First-principles data

beryllium silicon nitride (100) on top of ditellurium pentoxide (101̄) was studied in r²SCAN+rVV10, where its work of separation equals 2.63 J/m², its shortest distance across equals 1.60 Å and its interface dipole equals -0.22 eV.

Within r²SCAN+rVV10, CoPt (001) on top of molybdenum monoboride (001) is found to have a work of separation of 4.66 J/m², a shortest distance across of 1.96 Å and a contact potential of -0.31 eV.